Simulation summary

orthorhombic CFN<sub>2</sub>Y (space group Cmcm, no. 63) was studied in PBEsol, where its aggregate shear-wave velocity V<sub>S</sub> equals 3.539 km/s and its Debye temperature derived from elastic moduli equals 518.0 K.
Within PET-OMAD-S (machine-learned potential), trigonal Be<sub>3</sub>Cd<sub>3</sub>S<sub>5</sub>Se (space group P3m1, no. 156) is found to have a lowest optical-branch frequency at the BZ center (negative for an imaginary mode) of 27.86 1/cm, a direction-averaged lattice contribution to the thermal conductivity at 300 K of 5.189 W/(m K), a lattice thermal conductivity perpendicular to the c axis at 300 K of 6.503 W/(m K), a lattice thermal conductivity in the c direction at 300 K of 2.562 W/(m K) and a mean κ<sub>lat</sub> of the monoisotopic crystal at T = 300 K of 5.398 W/(m K).
rhombohedral CaClSTl (space group R3m, no. 160) was studied in optPBE-vdW, where its volume per atom equals 28.8 Å3/atom.
Within PBEsol, CaYCuGa (space group F-43m) is found to have a volume per atom of 21.6 Å3/atom.